First-principles data

Formula, System, Theory, Result
first transition state for Si–N bond cleavage in SiF3-N(CH3)SiH3 (SiCN cluster model) by HF in water, "3 further explicit waters, etchant at 1 mol/L, associative path; at this point: Si-F forms and H transfer", B3LYP-D4/C-PCM, distance between the central Si and the leaving N 1.682 angstrom; imaginary frequency magnitude 159 cm-1; internuclear distance of the nascent Si–F bond 2.424 angstrom; bond angle between the attacking and departing groups 81 °
the second intermediate in the aqueous cleavage of the Si-N bond of Si(OH)3-NHSi(NH2)3 (a cluster model of silicon nitride) by water (helped by H3PO4), "3 further explicit waters, etchant at 1 mol/L, associative path; at this point: adduct", B3LYP-D4/C-PCM, distance between the central Si and the leaving N 1.753 angstrom
fourth transition state in the aqueous cleavage of the Si-N bond of SiF3-N(SiH3)2 (a cluster model of silicon nitride) by acid hydrolysis with H3O⁺, "2 further explicit waters, etchant at 1 mol/L, associative path; at this point: Si-N breaks", B3LYP-D4/C-PCM, distance between the central Si and the leaving N 2.688 angstrom; imaginary frequency magnitude 124 cm-1